Compound; Space group; Case; Method; Remark; Result
ordered In0.5Al0.5Se; #140; -; MACE-MPA-0 (machine-learned potential); -; "elastic constant C44 11.66 GPa; Poisson's ratio (Hill average) 0.227; longitudinal speed of sound in a polycrystal 3.216 km/s; transverse speed of sound in a polycrystal 1.911 km/s; elastic Debye temperature 207.6 K"
I1 Np1 O1; #129; free-standing 2D crystal, 3 layers; LDA+U; -; computed band gap 1.14 eV
Zr4C3O; Cmmm; P substituting for O, 1 in 4; r²SCAN+rVV10; -; substitution energy 4.38 eV
Pt8Ni intermetallic; #139; (100)-oriented surface, 12.3 Å film; r2SCAN; doubtful; work function 5.26 eV
RuRh2Pd intermetallic; #166; (11-20)-oriented surface, 9.4 Å film; r2SCAN; -; density of states within about 0.2 eV of the Fermi level 1.308 states/eV per atom
vanadium aluminum germanide V6AlGe; #200; neutral antisite vanadium on the Ge sublattice, 32-atom cell; PBEsol+DMFT; -; "largest lasting moment of a d shell in the paramagnet 0.396 μB; largest instantaneous moment of a d shell 1.916 μB"
platinum nickel oxide Pt3NiO8; #166; free-standing 2D crystal, 2 layers; PBEsol; -; ionization energy 7.18 eV
MgRhF6; R-3; Sb substituting for Rh, 1 in 4; r²SCAN+D3(BJ); -; "net spin moment of the cell 2 μB; largest spin moment on one atom 0.422 μB"